Simulation summary

Within r2SCAN on HSE06 geometries, the calcium-hafnium pair (CaAl–HfAl) in sapphire (Al2O3) (charge +2, spin 1, about C1 symmetry, nucleus: O with 3 Al at 1.86 to 1.93 Å and 1 Ca at 2.14 Å, 2.14 Å from the atom with the most spin) (remark: in a test radical the isotropic part was over 25% off the all-electron value) is found to have an isotropic ¹⁷O hyperfine coupling a of -39.3 MHz and an axial ¹⁷O hyperfine coupling b (A∥ = a + 2b) of -31.6 MHz. The niobium-scandium pair (NbHf–ScHf) in monoclinic HfO2 [#14] (charge +1, spin 1/2, about C1 symmetry, nucleus: O with 3 Hf at 2.03 to 2.16 Å, 2.83 Å from the atom with the most spin) was studied in DD-PBE0 on HSE06 geometries, where its isotropic ¹⁷O hyperfine coupling a equals -5.87 MHz, its axial ¹⁷O hyperfine coupling b (A∥ = a + 2b) equals -7.25 MHz, its quadrupole coupling eQVzz/h of ¹⁷O equals -1.07 MHz and its net spin on the atom (in its Voronoi cell) equals 0.041 electrons. Within DD-PBE0 on HSE06 geometries, the carbon-lanthanum pair (CO–LaZr) in monoclinic ZrO2 (charge 0, spin 1/2, on the O site with 4 Zr at a mean 2.21 Å, about C1 symmetry, nucleus: O with 4 Zr at 2.13 to 2.39 Å, 2.63 Å from the atom with the most spin) is found to have an isotropic ¹⁷O hyperfine coupling a of -10.2 MHz, an axial ¹⁷O hyperfine coupling b (A∥ = a + 2b) of -3.91 MHz, a quadrupole coupling eQVzz/h of ¹⁷O of -1.31 MHz and a net spin on the atom (in its Voronoi cell) of 0.025 electrons. Within DD-PBE0 on HSE06 geometries, the indium-magnesium pair (InGa–MgGa) in monoclinic Ga2O3 (charge 0, spin 1/2, on the Ga site with 6 O at a mean 2.00 Å and the Ga site with 6 O at a mean 2.00 Å, about C1 symmetry, nucleus: O with 3 Ga at 1.84 to 1.96 Å, 3.05 Å from the atom with the most spin) is found to have an isotropic ¹⁷O hyperfine coupling a of -3.68 MHz, an axial ¹⁷O hyperfine coupling b (A∥ = a + 2b) of -3.53 MHz, a quadrupole coupling eQVzz/h of ¹⁷O of 4.76 MHz and a net spin on the atom (in its Voronoi cell) of 0.018 electrons. Manganese incorporated on the titanium sublattice (MnTi) in rutile TiO2 [#136] (charge +1, spin 2, about C1 symmetry, nucleus: O with 1 Mn at 1.86 Å and 2 Ti at 1.95 to 1.96 Å, 1.86 Å from the atom with the most spin) was studied in r2SCAN on HSE06 geometries (remark: a lower, rearranged state exists; in a test radical the isotropic part was over 25% off the all-electron value), where its isotropic ¹⁷O hyperfine coupling a equals 1.17 MHz and its axial ¹⁷O hyperfine coupling b (A∥ = a + 2b) equals 1.70 MHz. Within r2SCAN on HSE06 geometries, the magnesium-titanium pair (MgHf–TiHf) in ordered Hf0.5Zr0.5O2 [#7] (polar orthorhombic phase, Hf and Zr in alternate (001) planes, charge -1, spin 1/2, about C1 symmetry, nucleus: O with 2 Hf at 2.02 to 2.21 Å and 1 Zr at 2.16 Å, 2.64 Å from the atom with the most spin) (remark: this charge is never the stable one; in a test radical the isotropic part was over 25% off the all-electron value) is found to have an isotropic ¹⁷O hyperfine coupling a of -14.7 MHz and an axial ¹⁷O hyperfine coupling b (A∥ = a + 2b) of -13.1 MHz. Within HSE06, antimony incorporated on the hafnium sublattice (SbHf) in zircon-type HfSiO4 (charge -2, spin 1/2, about D2d symmetry, nucleus: O with 1 Si at 1.61 Å, 1 Hf at 2.13 Å and 1 Sb at 2.25 Å, 2.25 Å from the atom with the most spin, mean of 4 alike) (remark: this charge is never the stable one) is found to have an isotropic ¹⁷O hyperfine coupling a of -6.08 MHz, an axial ¹⁷O hyperfine coupling b (A∥ = a + 2b) of -1.01 MHz, a quadrupole coupling eQVzz/h of ¹⁷O of -3.02 MHz, a field-gradient asymmetry η of 0.80, a net spin on the atom (in its Voronoi cell) of 0.019 electrons and a net s spin on the atom (in its PAW sphere) of 0.001 electrons.